At the hybrid DFT (HSE06) level, a tantalum dopant on a zirconium site complexed with a nitrogen dopant on an oxygen site in m-ZrO2 (charge-state-specific ground-state geometry) (remark: the supercell may bias an open shell's anisotropy; not checked against measurements) shows a lowest principal value of the elastic dipole (positive if it expands the crystal) (charge -1, Fermi level at the valence band top) of -4.5 eV, a middle principal value of the elastic dipole (positive if it expands the crystal) (charge -1, Fermi level at the valence band top) of -2.6 eV and a highest principal value of the elastic dipole (positive if it expands the crystal) (charge -1, Fermi level at the valence band top) of 2.8 eV.
At the DFT-PBEsol level, interstitial arsenic in zinc-blende ZnS (lowest-energy state along the hop path) (remark: a rival form or path lies close; not checked against measurements) shows a lowest principal value of the elastic dipole (positive if it expands the crystal) (charge -1, Fermi level at the valence band top) of 11.6 eV, a middle principal value of the elastic dipole (positive if it expands the crystal) (charge -1, Fermi level at the valence band top) of 13.5 eV and a highest principal value of the elastic dipole (positive if it expands the crystal) (charge -1, Fermi level at the valence band top) of 16.7 eV.
According to DD-r2SCAN, zirconium on a lattice site in cubic diamond (C) (charge-state-specific ground-state geometry) has a lowest principal value of the elastic dipole (positive if it expands the crystal) (charge -1, Fermi level at the valence band top) of 45.3 eV, a middle principal value of the elastic dipole (positive if it expands the crystal) (charge -1, Fermi level at the valence band top) of 45.3 eV and a highest principal value of the elastic dipole (positive if it expands the crystal) (charge -1, Fermi level at the valence band top) of 55.5 eV.
According to DD-r2SCAN, a silicon dopant on an aluminum site complexed with a carbon dopant on an aluminum site in α-Al2O3 (charge-state-specific ground-state geometry) (remark: not checked against measurements) has a lowest principal value of the elastic dipole (positive if it expands the crystal) (charge 0) of -8.9 eV, a middle principal value of the elastic dipole (positive if it expands the crystal) (charge 0) of -8.9 eV and a highest principal value of the elastic dipole (positive if it expands the crystal) (charge 0) of 0.2 eV.
According to DFT (r2SCAN), a bismuth dopant on an yttrium site in cubic Y2O3 (charge-state-specific ground-state geometry) (remark: not checked against measurements) has a lowest principal value of the elastic dipole (positive if it expands the crystal) (charge 0) of 4.6 eV, a middle principal value of the elastic dipole (positive if it expands the crystal) (charge 0) of 4.6 eV and a highest principal value of the elastic dipole (positive if it expands the crystal) (charge 0) of 5.2 eV.
At the DFT (r2SCAN) level, interstitial lithium complexed with a magnesium dopant on a silicon site in quartz (SiO2) (P3_221) (charge-state-specific ground-state geometry) (remark: the spin is unsure; the supercell may bias an open shell's anisotropy; not checked against measurements) shows a lowest principal value of the elastic dipole (positive if it expands the crystal) (charge +1, Fermi level at the valence band top) of 1.3 eV, a middle principal value of the elastic dipole (positive if it expands the crystal) (charge +1, Fermi level at the valence band top) of 3.5 eV and a highest principal value of the elastic dipole (positive if it expands the crystal) (charge +1, Fermi level at the valence band top) of 10.2 eV.
At the DFT (r2SCAN) level, a silicon dopant on an indium site complexed with a carbon dopant on a phosphorus site in InP (charge-state-specific ground-state geometry) shows a lowest principal value of the elastic dipole (positive if it expands the crystal) (charge 0) of -19.8 eV, a middle principal value of the elastic dipole (positive if it expands the crystal) (charge 0) of -17.1 eV and a highest principal value of the elastic dipole (positive if it expands the crystal) (charge 0) of -17.1 eV.
At the DD-r2SCAN level, a phosphorus dopant on a nitrogen site complexed with a manganese dopant on a gallium site in GaN (charge-state-specific ground-state geometry) (remark: not checked against measurements) shows a lowest principal value of the elastic dipole (positive if it expands the crystal) (charge +1, Fermi level at the valence band top) of 9.9 eV, a middle principal value of the elastic dipole (positive if it expands the crystal) (charge +1, Fermi level at the valence band top) of 16.4 eV and a highest principal value of the elastic dipole (positive if it expands the crystal) (charge +1, Fermi level at the valence band top) of 23.6 eV.
According to DD-r2SCAN, a gallium dopant on an indium site in bixbyite In2O3 (Ia-3) (charge-state-specific ground-state geometry) (remark: not checked against measurements) has a lowest principal value of the elastic dipole (positive if it expands the crystal) (charge 0) of -10.4 eV, a middle principal value of the elastic dipole (positive if it expands the crystal) (charge 0) of -10.4 eV and a highest principal value of the elastic dipole (positive if it expands the crystal) (charge 0) of -8.3 eV.
At the DD-r2SCAN level, interstitial B in ZrSiO4 (I41/amd) (in the lowest form on its migration path) (remark: a rival form or path lies close; not checked against measurements) shows a lowest principal value of the elastic dipole (positive if it expands the crystal) (charge -1, Fermi level at the valence band top) of 8.5 eV, a middle principal value of the elastic dipole (positive if it expands the crystal) (charge -1, Fermi level at the valence band top) of 26.4 eV and a highest principal value of the elastic dipole (positive if it expands the crystal) (charge -1, Fermi level at the valence band top) of 31.6 eV.
At the hybrid DFT (HSE06) level, interstitial palladium in hafnon (HfSiO4) (lowest-energy state along the hop path) (remark: not checked against measurements) shows a lowest principal value of the elastic dipole (positive if it expands the crystal) (charge 0) of 12.3 eV, a middle principal value of the elastic dipole (positive if it expands the crystal) (charge 0) of 14.6 eV and a highest principal value of the elastic dipole (positive if it expands the crystal) (charge 0) of 17.9 eV.
At the DD-r2SCAN level, B on Al's site next to S on N's site in wurtzite AlN (P63mc) (in its lowest form at each charge) (remark: not checked against measurements) shows a lowest principal value of the elastic dipole (positive if it expands the crystal) (charge +1, Fermi level at the valence band top) of -3.1 eV, a middle principal value of the elastic dipole (positive if it expands the crystal) (charge +1, Fermi level at the valence band top) of 2.1 eV and a highest principal value of the elastic dipole (positive if it expands the crystal) (charge +1, Fermi level at the valence band top) of 8.8 eV.